{"compound": "amorphous mixed oxide of indium, gallium and zinc in the atomic proportions 4:2:3", "system": "In atom (bonded to 5 O; to 6 O without the defect; 2.06 Å from the defect) at an O vacancy (charge 0; the missing O was bonded to 2 In and 2 Zn; nearest metals In at 2.1 Å, Zn at 2.1 Å, Zn at 2.6 Å, In at 3.2 Å and In at 3.5 Å)", "method": "HSE06 on r2SCAN geometries", "remark": "such values missed their lab check, which had only other elements; a learned potential made the glass; it may ionize in a larger cell; includes a lasting rearrangement of the glass", "¹¹⁵In quadrupole coupling C_Q (eQV_zz/h) [MHz]": 363}
{"compound": "the aqueous cleavage of the Si-N bond of Si(OSiH3)2(OH)-NHSiH3 (a cluster model of silicon oxynitride) by HF with H3O⁺", "system": "3 further explicit waters, etchant at 1 mol/L, its parts already together, associative path", "method": "ωB97M-V/C-PCM//B3LYP-D4", "remark": "this method missed its lab check; ωB97M-V's Si-N barriers are far below those from measured etch rates", "Δ‡G at 25 °C (greatest increase from the reactants or any preceding local minimum) [kJ/mol]": 23.1, "per-bond log10 TST rate (rate in s⁻¹) for 1 M preassociated etchant at T = 25 °C": 8.7}
{"compound": "polar orthorhombic (Pca21) Hf0.5Zr0.5O2 with Ge on 9.38% of the cation sites", "system": "zero pressure, one Zr15Hf14Ge3O64 SQS", "method": "r²SCAN", "remark": "not checked against measurements; uncertain, as one strain is very soft", "Hill-averaged bulk modulus [GPa]": 171, "Hill-averaged shear modulus [GPa]": 77}
{"compound": "single Zn atom on freestanding 1T-ZrS2 monolayer with one S vacancy in the top S layer", "method": "r2SCAN+rVV10", "remark": "this method missed its lab check", "binding energy at the global-minimum site with respect to the free atom, positive if bound [eV]": 1.08, "energy at the top of the pass-through barrier, relative to the atom far from the sheet [eV]": 0.56, "ΔE at the most stable site vs. bulk Zn [eV]": 0.60, "energy change on moving one Zn atom from the bulk to the transition state for crossing the sheet [eV]": 2.25, "energy at the most stable site relative to an adatom on the pristine sheet [eV]": -0.75, "saddle-point energy for permeation through the sheet, relative to an adatom on the pristine sheet [eV]": 0.89}
{"compound": "NH2 on Se's site in free-standing monolayer 2H-WSe2", "method": "rev-vdW-DF2", "remark": "not checked against measurements", "formation energy when neutral (from N2 gas, H2 gas and solid Se) [eV]": 1.12}
{"compound": "HfO2 with molybdenum on 6.25% of its cation sites and charge-compensating vacancies on 3.12% of its cation sites, in the polar orthorhombic Pca2_1 phase", "system": "zero pressure, single Hf29Mo2O64 SQS realization, uniform (no nucleation or domain walls) switching through the tetragonal phase", "method": "r2SCAN+rVV10", "remark": "the tetragonal structure is distorted", "cell volume per cation at the saddle point [Å3]": 33.48, "calculated E_g (at the transition state) [eV]": 2.12}
{"compound": "a-InGaZnO4", "system": "H atom (neighbours Ga at 1.77 Å (which has 3 O), In at 1.84 Å (5 O), In at 2.44 Å (5 O); nearest O at 2.32 and 2.41 Å) at an O vacancy holding one H (charge 0; as H on metal; the missing O was bonded to 3 In and 1 Ga; nearest metals Ga at 1.7 Å, In at 2.0 Å, In at 2.3 Å, In at 2.5 Å and Ga at 3.4 Å)", "method": "r²SCAN", "remark": "not checked against measurements; a learned potential made the glass; this form is never the stable one in HSE06", "¹H a_iso [MHz]": 8.7, "A_min(¹H) (hyperfine principal value of smallest magnitude) [MHz]": 7.1, "¹H A-tensor principal value (middle by absolute value) [MHz]": 7.6, "¹H A-tensor principal value (largest by absolute value) [MHz]": 11.6}
{"compound": "gaseous NF2Cl", "system": "name: chlorodifluoroamine", "method": "ωB97X-D3(BJ)", "harmonic frequency 1 of 6 (lowest to highest) [cm^-1]": 382, "harmonic frequency 2 of 6 (lowest to highest) [cm^-1]": 404, "harmonic frequency 3 of 6 (lowest to highest) [cm^-1]": 589, "harmonic frequency 4 of 6 (lowest to highest) [cm^-1]": 753, "harmonic frequency 5 of 6 (lowest to highest) [cm^-1]": 934, "harmonic frequency 6 of 6 (lowest to highest) [cm^-1]": 1012}
{"compound": "Al6Re", "space_group": "Cmcm", "system": "Re vacancy", "method": "r²SCAN", "ΔV_rel, 224-site supercell [Å3]": -6.2, "distance from the vacancy to the nearest Al atom [angstrom]": 2.41}
{"compound": "Mn adatom on a free-standing 1H-WS2 monolayer with a nearest-neighbour S divacancy in the top layer", "method": "RPBE on r2SCAN+rVV10 geometries", "remark": "not checked against measurements; assumes that the spin changes freely", "activation energy for passing through the sheet from above, starting from the landing site [eV]": 3.83, "activation energy for passing through the sheet from below, starting from the landing site [eV]": 1.93}
{"compound": "gaseous SeH(NHMe)", "system": "name: hydrido(methylamido)selenium", "method": "binary-encounter-Bethe (BEB) theory on Hartree-Fock orbitals with an ωB97M-V threshold", "remark": "not checked against measurements", "electron-impact TICS at 70 eV [Å²]": 9.58, "electron-impact TICS at 100 eV [Å²]": 9.16, "electron-impact TICS at 200 eV [Å²]": 7.09, "electron-impact TICS at 500 eV [Å²]": 4.07, "electron-impact TICS at 1000 eV [Å²]": 2.45}
{"compound": "neutral Cd atom interacting with a neutral Pt atom in vacuum", "system": "most stable electronic state found, E = 0 for the dissociated atoms", "method": "scalar-relativistic MP2", "remark": "not checked against measurements", "E_int at R = 0.9 Å [eV]": 466.1, "E_int at R = 1 Å [eV]": 294.9}
{"compound": "polar orthorhombic (Pca21) Hf0.5Zr0.5O2 with La on 6.25% of the cation sites and compensating vacancies on 1.56% of the O sites", "system": "clamped to the polar phase's (001) plane at +1% biaxial strain, in its own lowest orientation, one quasi-random Hf15Zr15La2O63 cell", "method": "DFT-LDA", "remark": "not checked against measurements", "calculated E_g (counting any defect levels) [eV]": 3.46}
{"compound": "clean (100)-oriented TiN surface", "system": "reaction Si(nBu)(OH)3 → C4H11O3Si* + H* (by O-H scission, with the H going to the surface's N; Si(nBu)(OH)3 = butyltrihydroxysilane), in-plane cell area 1.16 nm²", "method": "r2SCAN+rVV10", "H–N separation at the saddle point for the bond that forms [angstrom]": 1.37, "d_TS(O–H) of the bond cleaved in the reaction [angstrom]": 1.16, "lower bound on the imaginary frequency of the transition state [cm^-1]": 838, "zero-point vibrational energy (ZPVE) correction to the transition-state energy vs separated reactants [eV]": -0.08}
{"compound": "aqueous [Al(C10H12N2O8)]⁻", "system": "distorted octahedral, singlet, ligand bound by 2 amine N and 4 carboxyl O; ligand, in any protonation state: ethylenediaminetetraacetate", "method": "B3LYP-D4/C-PCM with no outer waters", "zero-point energy [kJ/mol]": 635.6, "Al coordination number": 6}
{"compound": "amorphous In-Ga mixed oxide with a molar In-to-Ga ratio of 1:1", "system": "O atom (bonded to 3 In and 1 Ga; 3.61 Å from the defect) at interstitial H (charge -1; as H on metal; nearest metals Ga at 1.6 Å, In at 1.8 Å, Ga at 3.3 Å, In at 3.3 Å and In at 3.5 Å)", "method": "r²SCAN", "remark": "such values missed their lab check; a learned potential made the glass; usually not the lowest form at this charge; includes a lasting rearrangement of the glass", "¹⁷O quadrupolar coupling constant C_Q [MHz]": 3.40, "EFG asymmetry parameter η": 0.36}